First-principles data

## H on O's site in a stack of amorphous Ta2O5 between TiN(001) electrodes with 5.2 more O per nm², 2.3 Å from the electrode's outer plane at interface 1, at a site bonded to 1 Ta + 1 Ti, 8.6×10¹³ per cm²
HSE06 results
remark: one site in one model; the defect moves or rebonds away from this site; includes a wider rearrangement of the stack; only its sign was checked against measurements
ΔΦ_e, positive for increasing effective work function: -0.18 eV

## AlSb (space group F-43m, no. 216), recoil event initiated on the aluminum sublattice, 144-atom simulation box at 0 K, one trajectory at recoil energy 18.8 eV, 4 bonded Sb neighbours, knock-on along [-1 -0.72 0.65] at 11° to the direction towards one of them, Sb atom 2.6 Å forward along the recoil axis and 0.5 Å off it
r2SCAN molecular dynamics results
instantaneous KE of the primary recoil (t = 409.02 fs): 0.17 eV
instantaneous KE of the primary recoil (t = 608.68 fs): 0.24 eV
instantaneous KE of the primary recoil (t = 910.6 fs): 0.10 eV
instantaneous KE of the primary recoil (t = 1368.36 fs): 0.03 eV

## TiSi2 (space group Cmcm, no. 63), interstitial Cl diffusion, chlorine substitutes for and ejects a lattice silicon atom during migration, along [001], where diffusion is fastest, exposed to Cl2 gas at 1 bar, hypothetical dilute solid solution with no compound formed
PBEsol + harmonic transition-state theory on rescaled r2SCAN geometries and vibrations results
remark: not checked against measurements; one hop wasn't confirmed by a DFT saddle, so a barrier may be higher; reaching this path from the most stable site may cost more
base-10 logarithm of the permeability in atoms per meter per second at 100 °C: -72.2
base-10 logarithm of the permeability in atoms per meter per second at 400 °C: -32.0
base-10 logarithm of the permeability in atoms per meter per second at 800 °C: -13.4

## periclase (MgO), Li-Na pair (Li(Mg)–Na(Mg)), charge 0, spin 1, about C2v symmetry, nucleus: O with 6 Mg at 2.10 to 2.17 Å, 2.73 Å from the atom with the most spin, mean of 2 alike
HSE06 results
remark: HSE06, which gave the structure, may spread the hole too far
N_p↑ − N_p↓ in the atom's PAW sphere: 0.113 electrons

## CHNCH* → CHNC* + H* on Pt(111)
r2SCAN+rVV10//rev-vdW-DF2 results
remark: the same calculation in rev-vdW-DF2 missed its lab check
barrier height from the adsorbed reactant to the transition state: 0.84 eV

## uncovered (110) face of tungsten, band of the skeletal bend at C bonded to two C, N and two W (mixed with the skeletal bend at W bonded to N and 10 W; the 2nd highest in wavenumber of 3 such; one mode per cell) at the reacting site after the step aniline → NHPh* + H* (aniline dissociates at a bond to H), lateral cell size 1.1 nm²
r2SCAN+rVV10 results
remark: not checked against measurements; the product may have lower forms
integrated IR absorption intensity per cell, polarised along the surface normal: 0.0 km/mol

## formation of CH3* and OH* from CH3OH* on iridium (211) precovered with CH2CHCH2 at an areal density of 1.8 × 10¹⁴ cm⁻², simulation cell of 1.09 nm² in the surface plane
RPBE//rev-vdW-DF2 results
barrier height from the adsorbed reactant to the transition state: 1.57 eV
E_a of the reverse step, with the products adsorbed apart as the reference: 2.60 eV
apparent activation energy relative to the gas-phase reactant: 1.59 eV
transition-state destabilization relative to the clean surface, both energies referenced to the gas (positive = less stable): 0.26 eV

## amorphous SiO2 with 4.1 F per nm², etch step (*O)2SiF2 + Cl(g) → (*O)SiClF2 + *O• (Cl• breaking the Si-O back bond, from the Si side), at a site where one Si atom starts bonded to F at 1.56, F at 1.58, O at 1.60, O at 1.61 Å, 1.45 nm² cell
HSE06-D3(BJ)//r2SCAN+rVV10 with a CCSD(T) cluster correction results
remark: this method missed its lab check on barriers; a lower path may exist; one patch of a glass that a learned potential made; one site of one small amorphous model; semilocal DFT tends to lower or remove radicals' barriers; the surface is metastable, as it has a lower form
barrier height measured from the adsorbed state: 2.23 eV
E_a,rev: 0.59 eV
effective activation energy E_a,eff (largest uphill climb from any state to a later one): 2.23 eV

## amorphous InGaZnO4 quenched at 3 K/ps, Ga atom (neighbours O at 1.78, 1.83, 1.85 and 1.95 Å; nearest metal Ga at 3.00 Å; 3.45 Å from the defect) at interstitial H (charge +1; as a hydroxyl; nearest metals In at 2.6 Å, In at 2.6 Å, In at 2.6 Å, Zn at 2.7 Å and Zn at 3.0 Å)
LAK on r2SCAN geometries results
remark: such values missed their lab check; a learned potential made the glass; the sign means little, as η is near 1
NQCC C_Q for Ga-71: -30.3 MHz
quadrupole asymmetry parameter η: 0.95

## adsorbate-free 4H-SiC(11-20) surface, surface Si atom (bonded to 3 C, and to C of the adsorbate; 0.1 Å below the adsorbate-free surface's top heavy atom; Si-C 1.80 to 1.94 Å, Si-adsorbate C 1.88 Å) beside intact adsorbed aniline, adsorbed at an areal density of 0.93/nm²
HSE06 ΔSCF on r2SCAN+rVV10 geometries results
BE(Si 2p3/2) relative to E_vac of the surface prior to adsorption (single-line experimental calibration): 104.76 eV
Si 2p3/2 binding energy shift relative to the substrate peak: -0.81 eV

## amorphous In-Ga-O with In:Ga = 2:1, In atom (with a share of the trapped electrons; neighbours O at 2.12, 2.21, 2.26, 2.31 and 2.48 Å; nearest metal Ga at 2.77 Å; 2.0 Å from the defect) at an O vacancy (charge 0; the missing O was bonded to 2 In and 1 Ga; nearest metals Ga at 1.6 Å, In at 2.0 Å, In at 2.6 Å, In at 3.1 Å and In at 3.4 Å)
r²SCAN results
remark: such values missed their lab check, which had only other elements; a learned potential made the glass; the sign means little, as η is near 1
quadrupole coupling constant C_Q of ¹¹⁵In: 54 MHz
quadrupole asymmetry parameter η: 0.97

## monoclinic Ga2O3, Ge-N pair (Ge(Ga)–N(O)), charge +1, spin 1/2, on the Ga site with 4 O at a mean 1.84 Å and the O site with 3 Ga at a mean 1.87 Å, about C1 symmetry, nucleus: O with 3 Ga at 1.85 to 1.95 Å, 2.66 Å from the atom with the most spin
r2SCAN on HSE06 geometries results
remark: in a test radical the isotropic part was over 25% off the all-electron value
Fermi contact hyperfine coupling a_iso of ¹⁷O: -25.4 MHz
A_dip(¹⁷O) (A∥ = A_iso + 2A_dip): -13.1 MHz